Within r²SCAN+rVV10, Br adsorbed on clean InP(110), coverage 1.4 nm⁻² (1.47 nm² supercell) (remark: from a provisional projection) is found to have an average P-In back-bond ICOHP before surface modification (bonds that stay intact, surface P that receives 1 added Br) of -4.80 eV and a final-state average ICOHP of the unbroken back bonds to In of surface P atoms having 1 added Br neighbors of -4.11 eV.

gaseous GaCl2(hmds) (name: (bis(trimethylsilyl)amido)dichlorogallium) was studied in binary-encounter-Bethe (BEB) theory on G0W0 levels//ωB97X-D3(BJ) (remark: not checked against measurements), where its total ionisation cross section σ$_{ion}$ for 10 eV electrons equals 0.0768 Å², its total ionisation cross section σ$_{ion}$ for 12 eV electrons equals 0.804 Å², its total ionisation cross section σ$_{ion}$ for 15 eV electrons equals 4.69 Å², its total ionisation cross section σ$_{ion}$ for 20 eV electrons equals 13.7 Å², its total ionisation cross section σ$_{ion}$ for 30 eV electrons equals 25.8 Å² and its total ionisation cross section σ$_{ion}$ for 50 eV electrons equals 35.1 Å².

Within TASK, a regular Si atom (as a self-trapping site) near the interface of amorphous HfO2 on amorphous SiO2 (layer: amorphous SiO$_2$, distance from interface 1: 2.2 Å, bonded atoms: 4 O) (remark: one site in one model; shallow levels aren't counted; a charge that is stable in HSE06 wasn't tried in r2SCAN) is found to have a stable defect charge at E$_F$ − E$_V$ = 0, with E$_V$ that of a-HfO$_2$ of 0.00 e and an equilibrium defect charge in the n-type limit, E$_F$ = E$_C$ of amorphous HfO$_2$ of -2 e.

Within harmonic transition-state theory on RPBE//rev-vdW-DF2, the reaction HCl* → Cl* + H* on Al-terminated γ-TiAl(110) precovered with 11.0 Cl per nm² (supercell area of 1.37 nm²) (remark: the surface itself rearranges; the layer rearranges into a lower form than its reference; the layer has a lower arrangement that the search missed; counts from the reactant's rearranged layer; the top may be too high, as its layer is in a higher form than the reactant's; may include a further rebuilding of the surface; the layer is metastable) is found to have a base-10 logarithm of the forward reaction rate constant in s⁻¹ at 200 °C of -21.8, a base-10 logarithm of the forward reaction rate constant in s⁻¹ at 300 °C of -16.1 and a base-10 logarithm of the forward reaction rate constant in s⁻¹ at 400 °C of -12.0.

Within rev-vdW-DF2, an ordered monolayer of the thiol C2H6S (R-SH → RS* + ½ H2, R = ethyl) on bare Ir(111) (3.93 molecules per nm², 1 per cell) (remark: this kind of calculation missed its lab check; such changes were mostly too negative) is found to have a work-function modification Δϕ due to the coating of -1.99 eV.

Within transition-state theory on RPBE//r²SCAN+rVV10, the reaction N2H4 → NHNH2* + H* (dissociative adsorption) on uncovered Pt(111) surface (1.07 nm² supercell) (remark: r2SCAN+rVV10 missed its lab check on barriers; its electronic state is in doubt) is found to have a log10 k (s⁻¹) for barrier crossing from the adsorbed state, 100 °C of -0.8, a log10 k (s⁻¹) for barrier crossing from the adsorbed state, 200 °C of 1.8, a log10 k (s⁻¹) for barrier crossing from the adsorbed state, 300 °C of 3.6 and a log10 k (s⁻¹) for barrier crossing from the adsorbed state, 400 °C of 4.8.

Scandium substituting for aluminum (ScAl) in rhombohedral lanthanum aluminate [#167] (M$_{tot}$ = 1 μ_B at q = +1, M$_{tot}$ = 0 μ_B at q = 0) was studied in DD-r²SCAN (remark: from an extrapolated curve; such values missed their lab check), where its E(q = +1, R$_{eq}$ of q = 0) − E(q = +1, R$_{eq}$ of q = +1) equals 1.00 eV and its mean number of phonons emitted (Huang–Rhys factor) on relaxing in charge state +1 from the charge 0 geometry equals 27.

a MoSe$_2$-supported H-MoSTe layer (Te-Mo-S upward) in AbA BcB registry (stacking written from the bottom layer up, anion sites capitalized, lattice mismatch fully accommodated by strain) was studied in DFT (LDA) (remark: not checked against measurements), where its interlayer gap Δz between the interfacial atomic planes equals 3.298 Å, its ΔV (top vacuum − bottom vacuum) equals -1303.2 mV, its interlayer shear mode (SM) frequency for rigid layers equals 17.1 cm-1 and its layer-breathing phonon frequency with the layers treated as rigid equals 28.6 cm-1.

gaseous WO2Et2 (name: diethyldioxotungsten) was studied in CCSD(T)//ωB97X-D3(BJ) (remark: not checked against measurements), where its vertical ionization energy equals 10.13 eV, its adiabatic ionization energy (rearranged cation) equals 9.44 eV, its E(neutral) − E(anion) with both at the neutral equilibrium geometry equals 0.54 eV, its adiabatic EA equals 1.25 eV and its vertical photodetachment energy of the anion equals 1.82 eV.

Within PBEsol ΔSCF on HSE06 geometries, a Si atom (bonded to 4 Si at 2.35 to 2.38 Å; 3.8 Å from the defect's centre; 9.3 Å into the Si from the interface) at a Si vacancy (charge 0; 9.3 Å into the Si from the interface) in a stack of Si$_3$N$_4$/Si(001) (remark: atoms' shifts narrowly missed their lab check; one small model of the interface; the frozen core made Si's shifts 12% too large in test molecules) is found to have a Si 2p binding energy shift with respect to the same atom without the defect of -0.15 eV, a Si 2p initial-state shift referenced to the same atom without the defect of -0.08 eV and a ΔE$_B$^final(Si 2p), screening term only, vs. the same atom without the defect of -0.07 eV.

Within one-shot HSE06 on r²SCAN+rVV10 orbitals and geometries, a vacuum-separated Hf$_{0.5}$Zr$_{0.5}$O$_2$ (110) slab containing 8 cation layers and constructed from the monoclinic structure (space group P21/c) (planes occupied alternately by Hf and Zr, each termination modified by 1 × (2 N instead of 3 O) in a 38 Å² cell) (remark: not checked against measurements) is found to have a surface formation energy (mean of both faces, relative to the crystal and free NH3 and H2O at 0 K) of 3.3 J/m², a ΔE vs. bulk m-phase (P21/c) and free NH$_3$ and H$_2$O at 0 K of 990.7 meV per cation, a parent bulk phase energy with the monoclinic (P21/c) bulk set to zero of 0.1 meV per cation, a ΔE per 3 O → 2 N substitution (vs. bare film, NH$_3$ in, H$_2$O out, negative if favorable) of 4.484 eV and a ΔIP vs. bare film (bulk VBM reference, mean of both surfaces) of -0.16 eV.

Within rev-vdW-DF2, an ordered monolayer of the thiol C8H18S (R-SH → RS* + H*, R = octyl, H* on a surface anion) on clean MgO(100) (Γ = 3.25 molecules nm⁻², 2/cell) (remark: this kind of calculation missed its lab check; such tilts were far too large; protons moved, so the layer isn't quite the equation's product) is found to have a mean polar angle of the tail axes w.r.t. the surface normal of 55 degrees.

The complex formed by calcium substituting for zirconium and carbon substituting for oxygen (CaZr–CO) in baddeleyite (zirconia) (charge -1, spin 1/2, on the O site with 3 Zr at a mean 2.09 Å, about C1 symmetry, nucleus: C with 1 O at 1.44 Å and 2 Zr at 2.15 to 2.25 Å, part of the defect and with the most spin) was studied in r²SCAN on HSE06 geometries, where its Voronoi spin population of the atom equals 0.690 electrons.

W self-diffusion along the coherent interface of W(001) with TiN(001) (coincidence-site match of 1:1 surface cells, θ = 0°, TiN strain 5.9%, 5.9%) was studied in DFT (r2SCAN) (remark: this method missed its lab check; an idealized interface), where its diffusion activation energy along [010], including any defect formation equals 5.66 eV, its diffusion activation energy along [$\bar{1}$00], including any defect formation equals 5.66 eV and its minimum activation energy over directions, referenced to bulk diffusion equals 0.18 eV.

Hf on Al's site next to S on N's site in wurtzite AlN [P63mc] (charge +1, spin 1/2, about Cs symmetry, nucleus: Al with 4 N at 1.86 to 1.96 Å, 2.83 Å from the atom with the most spin) was studied in hybrid DFT (HSE06), where its ²⁷Al nuclear quadrupole coupling constant (NQCC) equals -5.53 MHz, its η$_Q$ equals 0.86, its Voronoi spin population of the atom equals 0.018 electrons, its s contribution to the site's PAW-sphere spin magnetisation equals 0.002 electrons, its local p-channel spin population (PAW-sphere projection) equals -0.001 electrons and its d-orbital spin population in the atom's PAW sphere equals 0.006 electrons.

The recoil ejection of OH from the surface of hydroxylated wurtzite ZnO(0001), with 5.6 bridging OH per nm² (recoil group: whole OH, direction: outward normal, O-Zn bonds to surface: 3, depth of group's O below highest atom: 0.96 Å, cell: 1.08 nm², temperature: 0 K) was studied in PBEsol on r²SCAN geometries (remark: not checked against measurements; not converged with the k-mesh), where its unrelaxed removal energy of neutral OH (all atoms fixed) equals 4.23 eV.

Within PBEsol + transition-state theory with r²SCAN vibrations, molybdenum disilicide (MoSi$_2$) [#139] (Si excess of 0.2 at.%) (remark: the same calculation in r2SCAN missed its lab check on diffusion in compounds; a lower path may exist; may not be converged with the cell's size) is found to have an Arrhenius activation energy of the basal-plane mass-transport diffusion coefficient of complete formula units (not a tracer coefficient) at 300 °C of 4.19 eV, a log10 of the mass-transport (not tracer) diffusion coefficient of whole formula units in cm²/s at 100 °C in the basal plane of -60.2, a log10 of the mass-transport (not tracer) diffusion coefficient of whole formula units in cm²/s at 300 °C in the basal plane of -40.3 and a log10 of the mass-transport (not tracer) diffusion coefficient of whole formula units in cm²/s at 400 °C in the basal plane of -34.9.

Within r²SCAN+rVV10, Ru_5 cluster on 1L-MoTe$_2$ (most stable flat-lying geometry) (remark: the flat form isn't level) is found to have a closest Ru···Ru contact within the cluster of 2.30 Å, a shortest interatomic distance to Te in the surface of 2.43 Å, a cluster charge by Bader (QTAIM) partitioning of -0.32 e, a sum of the Hirshfeld spin moments of the cluster atoms of 2.0 μ_B and an E$_{adh}$ (vs. isolated cluster at its as-adsorbed geometry, positive if bound) of 6.52 eV.

An O atom (bonded to 1 Ga and 3 Zn; 3.38 Å from the defect) at an O vacancy (charge +2; the missing O was bonded to 4 Zn; nearest metals Zn at 1.9 Å, Zn at 2.1 Å, Zn at 2.4 Å, Zn at 3.0 Å and Zn at 3.3 Å) in a-GaZnO (Ga:Zn = 1:2) was studied in DFT (r2SCAN) (remark: such values missed their lab check; a learned potential made the glass), where its electric quadrupole coupling constant C_Q of the O-17 nucleus equals -1.46 MHz and its asymmetry parameter η of the electric field gradient tensor equals 0.88.

The reaction O-H* + Y(MeCp)3 → O-Y(MeCp)2* + MeCpH (first ligand exchange) on hydroxylated bixbyite Y2O3(111), with 3.1 bridging OH per nm² (1.94 nm² cell) was studied in r²SCAN+rVV10, where its Y–O distance for the bond formed in the reaction, in the product equals 2.05 Å.

An In atom (bonded to 5 O; to 4 O without the defect; 3.11 Å from the defect) at an O vacancy (charge +2; the missing O was bonded to 3 In and 1 Zn; nearest metals Zn at 2.1 Å, In at 2.4 Å, In at 2.5 Å, In at 2.6 Å and In at 3.1 Å) in a-InZnO (In:Zn = 5:1) was studied in DFT (r2SCAN) (remark: not checked against measurements; a learned potential made the glass; without the cell's charged background, about 0.2 eV higher per unit of positive charge; with the core hole its sign may differ), where its initial-state In 1s core-level shift (CLS) from the mean In binding energy in the defect-free film equals -0.11 eV and its initial-state In 1s core-level binding energy shift relative to the same atom in the defect-free structure equals -0.07 eV.

A suspended (110)-oriented film, 1.06 nm in thickness, of OsAl [#221] (thickness of 5 atomic planes) was studied in RPBE on rescaled r²SCAN geometries (remark: this method missed its lab check on elements' work functions), where its work function Φ equals 4.75 eV.

The band of the symmetric Hf-N stretch of N bonded to two C and Hf (mixed with the rock of CH3 bonded to N; symmetric N-C stretch of CH3 bonded to N; one mode per cell) at the reacting site after the step O-H* + Hf(NMe2)4 → O-Hf(NMe2)3* + HNMe2 on Si0.5Ge0.5(100), with OH on each dimer's Si and H on its Ge, on alternate sides of the row (1.2 nm² cell) was studied in rev-vdW-DF2 (remark: one random arrangement of the alloy; the product may have lower forms), where its mean bond distance of the stretching bonds equals 2.027 Å.

Interstitial cadmium (Cd$_{i}$) in titanium monosilicide (TiSi) [#62] was studied in PBEsol on r²SCAN geometries (remark: not checked against measurements; it pushes an atom of Si off its site), where its solution energy of Cd relative to bulk Cd equals 5.59 eV.

An O atom (bonded to 2 In and 1 Ga; 3.06 Å from the defect) at an O vacancy holding one H (charge +1; as H on metal; the missing O was bonded to 4 In; nearest metals In at 2.2 Å, In at 2.2 Å, In at 2.5 Å, In at 2.6 Å and Ga at 3.6 Å) in amorphous In-Ga oxide (In:Ga = 2:1) was studied in LAK on r²SCAN geometries (remark: such values missed their lab check; a learned potential made the glass; the sign means little, as η is near 1), where its electric quadrupole coupling constant C_Q of the O-17 nucleus equals -3.70 MHz.

the surface reaction MoO$_2$(a) → MoO(a) + O(a) on the Si termination of Mo$_3$Si(110) in the presence of 14.8 preadsorbed Si atoms per nm² (supercell area of 1.35 nm²) was studied in harmonic transition-state theory on r²SCAN+rVV10//rev-vdW-DF2 (remark: the same calculation in rev-vdW-DF2 missed its lab check on clean surfaces' barriers; the surface itself rearranges; an adsorbed state may be short-lived; the layer has a lower arrangement that the search missed; the saddle has no imaginary mode on a rigid slab; a lower path, on which other bonds change too, may exist; the barrier may be too low, as DFT didn't follow the whole path), where its log10 of the site-normalized backward rate constant in s⁻¹ at unit coverages, 300 °C equals -1.4.

An ordered monolayer of the sulfonic acid C12H26O3S (R-SO3H → RSO3* + H*, R = dodecyl, H* on a surface anion) on bare tetragonal SrTiO3(001), SrO-ended was studied in BEEF-vdW on rev-vdW-DF2 geometries (remark: this kind of calculation missed its lab check), where its surface coverage that minimizes the energy per molecule (out of 2.2, 3.3 and 4.95) equals 2.20 molecules/nm².

Within PBEsol on HSE06 geometries, Ir on Al's site in alpha-Al2O3 [R-3c] (charge -3, spin 1/2, about C1 symmetry, nucleus: Al with 3 O at 1.79 to 1.81 Å, 2.34 Å from the atom with the most spin) (remark: this charge is never the stable one) is found to have a Voronoi spin population of the atom of -0.003 electrons.

Within HSE06 on r²SCAN geometries, an O atom (bonded to 2 In and 2 Zn; 4.00 Å from the defect) at interstitial H (charge +1; as a hydroxyl; nearest metals In at 2.6 Å, In at 2.6 Å, In at 2.7 Å, In at 2.7 Å and In at 2.8 Å) in amorphous In-Ga-Zn oxide (In:Ga:Zn = 5:1:3) (remark: such values missed their lab check; a learned potential made the glass) is found to have an electric quadrupole coupling constant C_Q of the O-17 nucleus of 2.32 MHz.

Within rev-vdW-DF2//r²SCAN+rVV10, the reaction O-AlMe2* + H2O2 → O-AlMe(OOH)* + CH4 (co-reactant's ligand exchange; following O-H* + AlMe3 → O-AlMe2* + CH4; the grafted Al is bonded to one O and one OH of the surface) on α-cristobalite SiO2(101) with 4.9 single silanols per nm² (1.63 nm² cell) (remark: not checked against measurements; includes a rearrangement after desorption) is found to have a ΔE$_{des}$ (gaseous product) of -0.18 eV.

Vanadium substituting for lead in ordered PbZr$_{0.5}$Ti$_{0.5}$O$_3$ [#160] (site 3a, first coordination shell 9 × O, average site–O distance 2.77 Å) was studied in DD-RSH-CAM (remark: a charge may not be stable; this method missed its lab check on levels), where its zero-phonon line for hole capture in charge state 0 equals 2.57 eV, its reorganisation energy λ for hole capture by a centre of charge 0 equals 1.30 eV, its average phonon energy ⟨ħω⟩ for hole trapping at a defect of charge 0 equals 61 meV, its classical hole capture barrier (q = 0) equals 0.31 eV, its emission peak energy for radiative hole capture in charge state 0 equals 1.27 eV and its 300 K emission peak width (FWHM) for capture of a VBM hole by the 0 charge state equals 0.73 eV.

Within rev-vdW-DF2, 3-atom platinum cluster on the (111) surface of silicon, each top Si atom capped by one H (putative ground state, reactive adsorption included) (remark: the same calculation in r2SCAN+rVV10 missed its lab check; it reacts with the surface, and a lower structure may well be missing) is found to have an E/atom above the bulk metal of 0.76 eV.